Simulation summary

ωB97M-V//ωB97X-D3(BJ) predicts that I⁻ formation from gas-phase BeI⁻ by Be atom loss (remark: not checked against measurements) has a dissociation energy at 0 K of 0.70 eV. ωB97M-V//ωB97X-D3(BJ) predicts that the gas-phase dissociation IrCl2(OH)⁺ → IrCl(OH)⁺ + Cl (remark: not checked against measurements; includes a large, rough spin-orbit shift; a ground state's spin is unsure; spin-contaminated) has a dissociation energy at 0 K of 2.88 eV. ωB97M-V//ωB97X-D3(BJ) gives removal of one neutral hydrogen atom from gaseous CHClBr⁻ to leave CClBr⁻ (remark: not checked against measurements) a dissociation energy at 0 K of 3.49 eV. ωB97M-V//ωB97X-D3(BJ) predicts that the gas-phase dissociation Ti(O)H⁺ → TiO + H⁺ (remark: not checked against measurements) has a dissociation energy at 0 K of 8.36 eV. ωB97M-V//ωB97X-D3(BJ) gives loss of F⁻ from gaseous SeF5⁻ to give SeF4 (remark: not checked against measurements) a dissociation energy at 0 K of 3.09 eV. ωB97M-V//ωB97X-D3(BJ) predicts that the gas-phase dissociation Zr(NCO)(OMe)3⁻ → Zr(OMe)3⁻ + NCO (remark: not checked against measurements) has a dissociation energy at 0 K of 5.02 eV. ωB97M-V//ωB97X-D3(BJ) predicts that removal of one neutral OH fragment from the free CoF(OH)⁻ ion to leave CoF⁻ (remark: not checked against measurements) has a dissociation energy at 0 K of 4.41 eV. ωB97M-V//ωB97X-D3(BJ) predicts that the gas-phase dissociation ZnCl(OPh)⁻ → ZnCl⁻ + OPh (remark: not checked against measurements) has a dissociation energy at 0 K of 1.90 eV. ωB97M-V//ωB97X-D3(BJ) predicts that Hf(NH3)⁺ → Hf⁺ + NH3 (gas phase) (remark: not checked against measurements; spin-contaminated; an atom's spin-orbit lowering may be too small) has a dissociation energy at 0 K of 1.79 eV. ωB97M-V//ωB97X-D3(BJ) gives the gas-phase dissociation C2F5CN⁻ (much stretched) → CF2CF2CN + F⁻ (parent molecule: pentafluoropropionitrile) (remark: not checked against measurements) a dissociation energy at 0 K of 2.44 eV. ωB97M-V//ωB97X-D3(BJ) gives the gas-phase dissociation BuPO3H2⁻ → CH3CH2CH2CH2PO2OH + H⁻ (parent molecule: butylphosphonic acid) (remark: not checked against measurements; more diffuse functions might bind the anion more; the ion is at best metastable) a dissociation energy at 0 K of 3.69 eV. ωB97M-V//ωB97X-D3(BJ) gives the gas-phase dissociation AsH(NMe2)⁻ → As(NMe2)⁻ + H (remark: not checked against measurements) a dissociation energy at 0 K of 3.00 eV.